Calculated properties

ScNi3Ga2 in P63/mmc was studied in PBEsol, where its near-Fermi-level density of states (DOS, window half-width ≈ 0.4 eV) equals 0.505 states/eV per atom, its shear modulus (VRH average) equals 69.77 GPa, its modulus of elasticity (Hill average) equals 181.2 GPa, its single-crystal elastic constant C11 equals 269.3 GPa, its single-crystal elastic constant C12 equals 122.9 GPa and its single-crystal elastic constant C13 equals 92.54 GPa.
Within HSE06, a $\mathrm{Ru_{Ge}}$ center (next to 3 Co and 6 Ti) in TiCoGe in P31m, No. 157 (substitution level 1/9) is found to have a near-Fermi-level density of states (DOS, window half-width ≈ 0.4 eV) of 0.307 states/eV per atom, a spin polarization near E$_F$ of 14.46 %, a total magnetization of the cell of 14.23 μB and a largest local spin magnetic moment μ$_{spin}$ of 1.822 μB.
Within PBEsol, Ta$_2$VNi$_6$Zn$_3$ in Cmmm, No. 65 is found to have a near-Fermi-level density of states (DOS, window half-width ≈ 0.4 eV) of 0.617 states/eV per atom, a shear modulus (VRH average) of 76.91 GPa, a modulus of elasticity (Hill average) of 203.9 GPa, a Γ-point frequency of the computational cell's topmost phonon branch of 270.1 cm^-1, an enthalpy of mixing ΔH$_{mix}$ from the P4/mmm end members VNi$_2$Zn and TaNi$_2$Zn of -6.142 meV atom⁻¹ and a Poisson's ratio from the Hill-averaged bulk and shear moduli of 0.326.
Within PBEsol, a $\mathrm{N_{O}}$ center (5-fold site) in La$_2$Cu$_2$O$_5$ in Cm, No. 8 (substitution level 1/20) is found to have a near-Fermi-level density of states (DOS, window half-width ≈ 0.4 eV) of 0.431 states/eV per atom, a spin polarization near E$_F$ of -19.15 %, a total magnetization of the cell of 2.773 μB and a largest local spin magnetic moment μ$_{spin}$ of 0.371 μB.
Within r2SCAN, Ru substituting for Rh in ThCr2Si2-type BaRh2As2 in I4/mmm (25% Ru) is found to have a near-Fermi-level density of states (DOS, window half-width ≈ 0.4 eV) of 0.535 states/eV per atom.
Mg$_3$Y$_3$Pt$_2$Al in P31m, No. 157 was studied in PBEsol, where its near-Fermi-level density of states (DOS, window half-width ≈ 0.4 eV) equals 0.685 states/eV per atom.
Ag substituting for Mg (site 2 of 2) in Mg4NiZn in Fmmm (1 in 16) was studied in optB88-vdW, where its near-Fermi-level density of states (DOS, window half-width ≈ 0.4 eV) equals 0.414 states/eV per atom.
A neutral $\mathrm{V_{Pt}}$ center in IrPtSi in F$\bar{4}$3m, No. 216 (48-atom host supercell) was studied in HISS, where its near-Fermi-level density of states (DOS, window half-width ≈ 0.4 eV) equals 0.255 states/eV per atom.
Within PBEsol, L12 Pt$_3$Ag in Pm$\bar{3}$m, No. 221 is found to have a near-Fermi-level density of states (DOS, window half-width ≈ 0.4 eV) of 0.878 states/eV per atom.
Ba$_2$Mg$_6$Ga$_3$ in P31m, No. 157 was studied in HSEsol, where its near-Fermi-level density of states (DOS, window half-width ≈ 0.4 eV) equals 0.544 states/eV per atom.
Within HSE06, a $\mathrm{Be_{Au}}$ center in δ-AuSn (substitution level 1/16) is found to have a near-Fermi-level density of states (DOS, window half-width ≈ 0.4 eV) of 0.300 states/eV per atom.
A neutral $\mathrm{V_{Rh}}$ center in Sc$_3$Rh$_2$Ag in P4/mmm, No. 123 (24-atom host supercell) was studied in BLYP, where its near-Fermi-level density of states (DOS, window half-width ≈ 0.4 eV) equals 0.773 states/eV per atom.